Simulation summary

Within PBEsol on HSE06 geometries, a defect pair of a hafnium atom occupying an aluminum lattice site and a hafnium atom occupying an aluminum lattice site in theta-Al2O3 (charge +1, spin 1/2, on the Al site with 6 O at a mean 1.93 Å and the Al site with 6 O at a mean 1.93 Å, about Cs symmetry, nucleus: Al with 4 O at 1.74 to 1.78 Å, 3.28 Å from the atom with the most spin, mean of 2 alike) (remark: the isotropic part lacks core polarization) is found to have a ²⁷Al Fermi contact coupling A_iso of 7.85 MHz and an axial part b of the aluminum-27 hyperfine interaction (A∥ = A_iso + 2b) of 0.68 MHz.

A molybdenum atom occupying an aluminum lattice site in AlN (charge +2, spin 1/2, about Cs symmetry, nucleus: Al with 4 N at 1.86 to 1.96 Å, 3.08 Å from the atom with the most spin, mean of 2 alike) was studied in PBEsol on HSE06 geometries (remark: the isotropic part lacks core polarization), where its ²⁷Al Fermi contact coupling A_iso equals 27.5 MHz and its axial part b of the aluminum-27 hyperfine interaction (A∥ = A_iso + 2b) equals 1.83 MHz.